Calculations on Co<sub>3</sub>Si (space group I4/mmm) with EV93 yield an average DOS within approximately ±0.2 eV of the Fermi level of 1.115 states/eV per atom, an average electron speed at the Fermi level of 2.272 10⁵ m/s, a spin polarization P close to the Fermi level of -60.34 % and a max. atomic spin moment m<sub>s</sub> of 1.369 Bohr magnetons.

Calculations on a (100)-oriented surface of InSrP (space group P4/nmm) (10.7 Å film) with vdW-DF-C09 yield an average DOS within approximately ±0.2 eV of the Fermi level of 0.384 states/eV per atom.

Calculations on a (101)-oriented surface of Co<sub>4</sub>YBaP<sub>4</sub> (space group P4/mmm) (3.5 Å film) with PBEsol+SOC yield an average DOS within approximately ±0.2 eV of the Fermi level of 0.871 states/eV per atom, a max. atomic spin moment m<sub>s</sub> of 0.597 Bohr magnetons and a maximum on-site orbital magnetic moment (absolute value) of 0.057 Bohr magnetons.

Calculations on a (001)-oriented surface of GaPd<sub>2</sub>Sc<sub>2</sub> (space group Immm) (11.5 Å film) with DFT (PBEsol) yield an average DOS within approximately ±0.2 eV of the Fermi level of 0.668 states/eV per atom.

With r2SCAN+SOC, we obtain for the (110) surface of ScW (space group P4/nmm) (9.1 Å film) an average DOS within approximately ±0.2 eV of the Fermi level of 1.017 states/eV per atom.

With hybrid DFT (HSE06), we obtain for the (001) surface of B19 MoRh (space group Pmma) (19.1 Å film) an average DOS within approximately ±0.2 eV of the Fermi level of 0.682 states/eV per atom.

Calculations on a (100)-oriented surface of TiTe (space group Pnma) (10.1 Å film) with DFT (r2SCAN) yield an average DOS within approximately ±0.2 eV of the Fermi level of 0.887 states/eV per atom.

With hybrid DFT (HSE06), we obtain for the (001) surface of Au8Zn2Sn (space group C2/m) (12.8 Å film) (remark: doubtful) an average DOS within approximately ±0.2 eV of the Fermi level of 0.208 states/eV per atom.

With DFT (PBEsol), we obtain for a (001)-oriented surface of AlPtSc (space group Pnma) (7.5 Å film) an average DOS within approximately ±0.2 eV of the Fermi level of 0.613 states/eV per atom.

With DFT (PBEsol), we obtain for a (101) surface slab of HgTi (about 14 Å thick) (remark: doubtful) an average DOS within approximately ±0.2 eV of the Fermi level of 1.127 states/eV per atom, a spin polarization P close to the Fermi level of 4.43 % and a max. atomic spin moment m<sub>s</sub> of 0.946 Bohr magnetons.

With r2SCAN+SOC, we obtain for a (10-10)-oriented surface of Pt<sub>2</sub>RhMg<sub>3</sub> (space group P-3m1) (11.4 Å film) an average DOS within approximately ±0.2 eV of the Fermi level of 0.390 states/eV per atom.

With DFT (r2SCAN), we obtain for the (11-20) surface of Nb4AgSnC2 (space group P-6m2) (7.9 Å film) an average DOS within approximately ±0.2 eV of the Fermi level of 0.565 states/eV per atom.